Simulation summary

Calculations on Ba3 Pb2 Ra2 Te4 [R-3m, rhombohedral] with optB86b-vdW yield a heat of formation of -1.41 eV atom⁻¹.
With r2SCAN+U, we obtain for Al2 Fe1 O9 Rh3 [P6₃/mmc, hexagonal] a heat of formation of -1.87 eV atom⁻¹.